Computed values

Calculations on an As atom (bonded to 1 Al at 2.43 Å, 1 Ga at 2.43 Å and 1 In at 2.61 Å; 1.0 Å into the In0.5Ga0.5As from the interface) in a stack of Al₂O₃ on In₀.₅Ga₀.₅As(001) (As-term.) with HSE06 hybrid DFT (remark: one small model of the interface; the alloy is an ordered stand-in) yield a ground-state intrinsic atomic orbital (IAO) charge on the arsenic atom of -0.43 e. Calculations on an As atom (bonded to 1 H at 1.51 Å and 3 Ga at 2.44 to 2.52 Å; 1.3 Å into the GaAs from the interface) in a stack of HfO₂ on (110) GaAs with HSE06 hybrid DFT (remark: one small model of the interface) yield a ground-state intrinsic atomic orbital (IAO) charge on the arsenic atom of -0.06 e.